Relaxed structures from a DFT study of these cases:
- N on O's site with added H near the interface of amorphous SiO2 on amorphous InGaZnO4
- N on O's site near the interface of amorphous SiO2 on amorphous InGaZnO4

They can include metastable forms and reference structures, such as a clean host or a free molecule. Learned potentials proposed many of the starting structures, and made any amorphous part.

A periodic cell (Ga20HIn20NO149Si35Zn20, charge +2), relaxed in HSE06:
246
Lattice="11 0 0 0 11 0 0 0 26.3236" pbc="T T T"
O 6.874 4.569 -0.001
Si 9.325 10.101 0.087
O 4.744 10.318 0.07
O 7.632 9.981 0.17
O 9.764 0.565 0.441
O 6.72 1.915 0.419
O 1.568 7.499 0.524
Zn 8.851 2.167 0.575
O 4.65 3.777 0.582
Zn 0.445 5.822 0.583
Ga 6.284 0.173 0.71
O 2.167 2.507 0.734
O 2.107 10.437 0.825
In 5.403 5.821 0.913
O 9.539 6.061 1.008
O 6.645 7.487 1.134
O 10.01 9.06 1.159
In 8.623 7.625 1.861
Ga 0.943 8.761 1.881
Zn 3.027 3.883 1.964
In 1.91 1.02 2.195
O 9.095 3.23 2.174
O 1.08 4.753 2.195
O 6.068 10.82 2.482
O 4.344 5.438 2.688
Zn 4.628 9.418 2.678
O 2.741 8.488 2.83
Ga 10.724 3.626 2.861
O 0.014 7.522 3.092
O 0.754 10.277 3.144
O 6.035 2.871 3.216
O 3.52 10.966 3.344
O 0.498 2.045 3.359
Zn 7.889 2.495 3.434
O 3.174 2.559 3.448
Zn 3.695 7.024 3.737
O 8.19 8.567 3.662
Ga 5.573 4.541 3.8
Zn 7.437 10.326 3.822
O 7.035 5.645 3.948
Zn 0.844 5.935 3.863
In 5.042 1.24 4
Ga 2.267 9.853 4.135
O 8.58 0.863 4.242
O 5.159 8.267 4.248
O 10.381 4.551 4.497
In 10.661 0.629 4.647
Zn 6.869 7.439 4.829
In 9.993 8.19 4.767
O 2.44 6.178 4.957
Ga 2.559 2.225 5.158
O 6.209 10.952 5.261
O 1.746 0.587 5.425
In 8.439 4.956 5.358
O 4.786 4.6 5.469
O 7.323 3.192 5.642
O 2.64 9.056 5.709
O 10.474 9.882 5.749
O 4.257 1.904 5.924
O 8.649 6.964 5.852
Zn 5.095 9.388 5.927
O 0.237 7.065 6.124
O 1.873 3.586 6.246
In 7.92 1.233 6.337
O 10.12 1.873 6.313
Zn 10.882 3.672 6.289
Ga 3.162 4.972 6.272
Ga 1.962 7.536 6.479
Ga 5.667 3.516 6.731
O 6.234 7.99 6.902
In 2.017 10.513 7.249
O 9.456 4.792 7.307
O 3.188 6.446 7.412
Ga 10.003 6.66 7.467
O 4.27 10.169 7.548
Ga 4.521 0.99 7.646
O 6.147 1.843 7.616
Zn 9.979 9.877 7.615
O 8.089 10.546 7.576
O 6.514 4.909 7.75
O 3.988 3.929 7.921
Ga 7.508 8.813 7.939
Zn 5.329 6.618 8.012
O 1.648 8.637 8.188
O 2.776 1.264 8.267
Zn 10.406 1.687 8.312
O 9.222 8.142 8.289
O 8.528 2.222 8.45
Ga 2.442 3.042 8.519
O 0.32 10.983 8.457
Ga 7.968 4.031 8.587
O 0.388 6.173 8.747
O 0.606 3.258 8.789
Ga 6.897 1.404 9.364
In 2.277 6.99 9.38
O 4.39 7.624 9.484
Ga 10.77 4.703 9.611
O 5.096 0.675 9.687
O 6.851 9.022 9.667
In 4.769 9.61 9.669
Zn 4.967 4.159 9.809
O 6.711 3.218 9.942
O 8.938 4.905 9.934
Zn 0.934 9.643 9.941
O 3.223 3.058 10.3
O 3.363 5.651 10.604
O 6.165 5.857 10.605
O 2.872 10.113 10.736
O 7.716 0.623 10.859
In 8.379 9.536 10.942
O 10.313 10.273 10.857
In 3.206 1.119 10.95
O 1.351 8.015 11.094
Ga 7.886 5.787 11.228
O 0.483 4.97 11.316
Ga 4.729 6.753 11.267
O 9.797 2.456 11.421
Zn 2.347 4.292 11.508
O 8.878 7.261 11.725
Ga 10.609 0.837 11.812
In 7.771 2.591 11.776
O 1.303 1.542 11.957
O 4.723 8.468 12.072
O 5.735 2.436 12.3
In 0.115 6.897 12.325
Zn 10.564 3.808 12.581
O 7.665 4.566 12.619
In 2.667 8.915 12.688
O 7.581 9.389 12.931
O 3.624 1.102 13.058
O 4.519 5.702 13.11
O 9.927 0.022 13.394
O 2.151 6.863 13.406
Si 5.13 1.511 13.52
O 2.411 4.171 13.453
Ga 5.707 9.183 13.513
O 5.953 0.105 13.644
In 5.886 4.199 13.646
O 10.25 5.462 13.643
Zn 7.927 0.174 13.749
Zn 8.477 7.837 13.674
O 10.366 8.373 13.651
O 1.352 10.088 13.769
In 1.91 2.047 13.948
Si 3.063 5.616 13.912
O 8.227 2.058 13.992
O 10.848 2.679 14.111
Si 10.815 9.853 14.143
O 6.539 7.576 14.355
O 4.099 9.225 14.535
O 5.154 2.573 14.717
Si 9.467 2.51 14.954
Si 9.781 5.4 15.189
N 8.658 6.7 15.365
O 9.088 3.985 15.53
O 6.364 5.163 15.514
O 3.387 5.634 15.505
Si 6.969 6.691 15.651
O 10.308 9.972 15.688
O 2.134 2.092 15.913
Si 4.056 9.753 16.086
O 9.747 1.506 16.177
H 5.886 4.677 16.227
O 0.03 5.642 16.159
O 5.39 10.638 16.285
O 2.758 10.607 16.475
O 7.89 10.776 16.51
Si 9.504 10.983 16.66
O 4.578 3.876 17.046
Si 3.521 5.12 17.037
O 6.512 7.285 17.044
Si 2.457 1.089 17.101
O 4.189 8.527 17.113
Si 6.51 0.216 17.276
O 6.319 1.82 17.41
O 2.054 4.811 17.624
Si 0.562 5.457 17.671
Si 5.147 7.533 17.925
O 3.757 1.556 17.965
Si 4.989 2.582 17.959
O 4.3 6.171 17.995
O 1.248 1.007 18.155
O 9.961 10.747 18.172
O 0.628 6.953 18.276
O 10.548 4.531 18.512
O 6.424 10.57 18.75
Si 10.94 0.719 19.033
O 10.065 2.052 19.294
O 5.721 8.11 19.316
O 5.351 3.138 19.428
O 2.611 8.091 19.631
Si 1.165 7.367 19.734
Si 10.32 3.557 19.79
Si 5.838 9.633 19.925
O 4.31 9.971 20.341
O 0.353 0.027 20.414
O 3.111 4.001 20.452
O 0.165 8.397 20.47
O 1.332 6.013 20.581
O 0.646 3.508 20.692
Si 4.691 3.866 20.7
O 9.09 4.091 20.707
O 5.24 5.38 20.875
Si 3.32 8.824 20.899
Si 1.764 4.563 21.116
Si 0.605 9.722 21.313
O 6.701 9.788 21.262
O 2.159 9.557 21.739
O 4.062 7.675 21.772
O 4.967 3.014 22.034
Si 5.011 6.412 22.1
Si 8.814 3.963 22.298
O 6.477 6.954 22.447
O 7.536 3.03 22.561
O 1.917 4.711 22.706
O 10.787 9.849 22.671
O 8.892 8.049 22.847
Si 6.732 10.373 22.794
O 6.053 0.836 22.886
Si 6.104 2.431 23.016
O 10.159 3.431 23.011
O 8.541 5.415 23.015
O 8.308 10.611 23.105
Si 7.861 6.882 23.23
O 4.363 5.562 23.341
Si 9.419 9.489 23.4
O 6.068 9.373 23.848
Si 2.916 5.06 23.91
O 5.766 2.891 24.534
Si 10.565 3.461 24.582
O 2.363 6.349 24.735
O 0.726 2.373 24.843
O 2.963 3.7 24.804
O 7.594 6.927 24.838
O 9.709 9.451 24.98
O 2.97 0.924 25.133
O 2.833 9.094 25.082
O 10.889 4.949 25.181
O 9.127 3.201 25.324
Si 2.237 2.373 25.437
In 6.194 8.456 25.628
In 8.706 5.282 25.655
Si 2.759 7.584 25.706
Si 3.148 10.481 25.899
Si 5.948 3.229 26.101
O 4.313 7.289 26.179
